DFT results

cubic AlPd<sub>3</sub> in Pm-3m, on the lattice of Ni3Al; EAM (force field) (remark: without LO-TO splitting); top zone-centre optical mode 386 1/cm